{"formula": "amorphous WO3 with an OH density of 4.1 nm⁻², as a model of native W oxide", "case": "reaction MoO2Br2 → MoO2Br* + Br*, 1.46 nm² periodic slab model", "xc": "r²SCAN+rVV10", "remark": "a structure isn't fully relaxed; one patch of a glass that a learned potential made", "length of the new Mo-O bond in the product [Å]": 1.85, "length of the new Br-W bond in the product [Å]": 2.49}
{"formula": "a-SiO2 (4.1 OH/nm²)", "case": "reaction O-H* + Mo(NMe2)4 → O-Mo(NMe2)3* + HNMe2 (Mo(NMe2)4 = tetrakis(dimethylamido)molybdenum), 1.45 nm² periodic slab model", "xc": "r²SCAN+rVV10", "remark": "one patch of a glass that a learned potential made; the slab has a lower form", "length of the new Mo-O bond in the product [Å]": 1.97}
{"formula": "Cu2O(100) surface bearing 5.6 bridging OH groups per nm², representing the native oxide of copper", "case": "reaction O-H* + MoO2Br2 → O-MoO2Br* + HBr, 1.43 nm² periodic slab model", "xc": "r²SCAN+rVV10", "length of the new Mo-O bond in the product [Å]": 1.85}
{"formula": "a-HfO2 (6.7 OH/nm²)", "case": "reaction MoO2Cl2 → MoO2Cl* + Cl*, 1.19 nm² periodic slab model", "xc": "r²SCAN+rVV10", "remark": "one patch of a glass that a learned potential made; other bonds change too", "length of the new Mo-O bond in the product [Å]": 1.77, "length of the new Cl-Hf bond in the product [Å]": 2.55}